First-principles data

| formula | space group | case | theory | remark | minimum first-shell coordination distance d$_{min}$ of Na [Å] | maximum first-shell bond length around sodium [Å] |
|---|---|---|---|---|---|---|
| NaLiTaNbO6 | C2 | - | PBE | - | 2.324 | 2.471 |
| Na$_{2}$H$_{2}$OTe | Pm | - | PBEsol | - | 2.304 | 2.646 |
| K$_{3}$Na$_{3}$Cu$_{6}$As$_{4}$ | Cm | - | PBEsol | - | 3.098 | 3.898 |
| NaMnBi | P4/nmm | -1.5% biaxial strain parallel to (110) | r2SCAN | doubtful | 3.238 | 3.413 |